DFT results

WCrMo (P4̄m2) | revTPSS | density of states within about 0.4 eV of the Fermi level 1.199 states/eV per atom
hexagonal Laves phase Co₃Mn₂Ge (P6₃/mmc) | HSE12s | density of states within about 0.4 eV of the Fermi level 0.333 states/eV per atom | spin polarisation near the Fermi level -31.46 % | largest spin moment on one atom 4.524 μB
Mo₂Nb₂S₇Se (P3m1) | rVV10 | density of states within about 0.4 eV of the Fermi level 0.380 states/eV per atom
GaAlCo₆Si₄ (P6/mmm) | hybrid DFT (HSE06) | density of states within about 0.4 eV of the Fermi level 0.208 states/eV per atom | largest spin moment on one atom 1.202 μB